{"compound": "indium zinc oxide (amorphous, 1 In per 2 Zn)", "system": "O atom (bonded to 4 Zn; 3.35 Å from the defect) at an O vacancy (charge 0; the missing O was bonded to 1 In and 2 Zn; nearest metals Zn at 1.6 Å, Zn at 1.6 Å, In at 1.9 Å, Zn at 3.3 Å and Zn at 3.4 Å)", "method": "r²SCAN", "remark": "not checked against measurements; a learned potential made the glass; with the core hole its sign may differ", "initial-state contribution to the O 1s binding energy shift from the average over O atoms in the defect-free film [eV]": 0.14, "O 1s BE shift (initial state only, same atom, defective minus pristine) [eV]": -0.02}
{"compound": "amorphous In-Zn oxide (In:Zn = 2:1)", "system": "O atom (of a hydroxyl; neighbours In at 2.19 Å (which has 6 O), In at 2.23 Å (5 O), In at 2.23 Å (5 O); H at 0.986 Å; 0.99 Å from the defect) at interstitial H (charge +1; as a hydroxyl; nearest metals Zn at 2.3 Å, In at 2.6 Å, In at 2.7 Å, In at 2.7 Å and In at 2.8 Å)", "method": "LAK with a full core hole on r2SCAN geometries", "remark": "such values missed their lab check; a learned potential made the glass; the structure isn't a minimum in HSE06", "O K-edge XAS onset shift vs. the same atom in the defect-free structure [eV]": 1.85, "defect-induced shift of the same atom's O K-edge absorption centroid [eV]": 1.04}
{"compound": "Sc substituting for one Si atom in the top layer of the Co/Si-terminated CoSi(100) surface", "method": "r2SCAN+rVV10 on rescaled rev-vdW-DF2 geometries", "remark": "the same calculation in rev-vdW-DF2 missed its lab check on pure metals; the slab may have a lower magnetic state; the clean slab may be magnetic", "substitution energy E_sub (Sc on the Si site, elemental solid reference states) [eV]": -0.21}
{"compound": "single Pt adatom at a square-microfacet (A-type) step on the Au(111) surface", "method": "transition-state theory on PBEsol with r2SCAN+rVV10's prefactor", "remark": "the same calculation in r2SCAN+rVV10 missed its lab check on barriers", "hop-over (roll-over) step-descent rate per path at 25 °C [s⁻¹]": 3.0, "hop-over (roll-over) step-descent rate per path at 100 °C [s⁻¹]": 720, "hop-over (roll-over) step-descent rate per path at 250 °C [s⁻¹]": 360000, "hop-over (roll-over) step-descent rate per path at 400 °C [s⁻¹]": 1.2e+07}
{"compound": "gallium zinc oxide (amorphous, 5 Ga per 1 Zn)", "system": "O atom (bonded to 2 Ga; 3.81 Å from the defect) at an O vacancy (charge +2; the missing O was bonded to 3 Ga; nearest metals Ga at 1.6 Å, Ga at 2.2 Å, Ga at 2.6 Å, Ga at 3.3 Å and Ga at 3.4 Å)", "method": "LAK on r2SCAN geometries", "remark": "such values missed their lab check; a learned potential made the glass; includes a lasting rearrangement of the glass", "oxygen-17 quadrupolar coupling C_Q [MHz]": 4.63}
{"compound": "O_i defect in amorphous In-Zn oxide, cation ratio In:Zn = 5:1", "method": "DD-PBE0", "remark": "a learned potential made the glass; not checked against measurements, and a related check on crystals missed", "spread (1σ) of the 0/-2 defect transition level over sites [eV]": 0.14}
{"compound": "out-diffusion of H at the ε-TaN(10-11) surface terminated by N", "system": "1.2 H/nm², subsurface (≤ 2.15 Å deep) → surface, most stable site of each, w/o tunneling", "method": "rev-vdW-DF2 + harmonic transition-state theory", "remark": "not checked against measurements", "log₁₀[k(200 °C)/s⁻¹]": 12.9, "log₁₀[k(300 °C)/s⁻¹]": 12.9, "log₁₀[k(400 °C)/s⁻¹]": 13.0}
{"compound": "bare Mo(110)", "system": "band of the antisymmetric deformation of CH3 bonded to Si (2 modes per cell) at the reacting site before the step F* + SiMe3* → SiMe3F (earlier: SiMe3F dissociates at its bond to F), 1.1 nm² cell", "method": "GGA-PBEsol", "remark": "not checked against measurements", "infrared intensity per cell for polarization perpendicular to the surface [km/mol]": 0.7}
{"compound": "gaseous SnClI", "system": "name: chloroiodotin", "method": "G0W0@ωB97X-D3(BJ)//ωB97X-D3(BJ)", "remark": "not checked against measurements", "binding energy of the occupied level numbered 2 from the HOMO, degenerate sets counted once [eV]": 9.9, "binding energy of the occupied level numbered 3 from the HOMO, degenerate sets counted once [eV]": 10.1, "binding energy of the occupied level numbered 4 from the HOMO, degenerate sets counted once [eV]": 11.8, "binding energy of the occupied level numbered 5 from the HOMO, degenerate sets counted once [eV]": 12.2, "binding energy of the occupied level numbered 6 from the HOMO, degenerate sets counted once [eV]": 15.6, "binding energy of the occupied level numbered 7 from the HOMO, degenerate sets counted once [eV]": 21.0}
{"compound": "single Zr atom adsorbed at the B step edge (triangular microfacet) of Cu(111)", "method": "r2SCAN+rVV10", "remark": "this method missed its lab check on metal adatoms; the adatom is metastable, as it's lower once it enters or rearranges the surface", "E_ads(step foot) relative to the gas-phase atom (negative = exothermic) [eV]": -5.322}
{"compound": "clean MgO(100)", "system": "ordered monolayer of the sulfonic acid C8H18O3S (R-SO3H → RSO3* + H*, R = octyl, H* on a surface anion), molecular coverage 4.55 nm⁻², 2 per periodic cell", "method": "rev-vdW-DF2", "remark": "this kind of calculation missed its lab check; such changes were mostly too negative", "coating-induced work function change Δφ from the vacuum level shift under flat-band conditions [eV]": 1.30}
{"compound": "H2(ads) → 2 H(ads) on the Ru(10-15) surface with a preadsorbed Me-amd coverage of 2.4 nm⁻²", "system": "1.69 nm² cell, Me-amd: N,N'-dimethylacetamidinate", "method": "rev-vdW-DF2", "remark": "this method missed its lab check on clean surfaces' barriers; any barrier to entering the layer is left out", "transition-state energy relative to the gas-phase reactant [eV]": -0.15}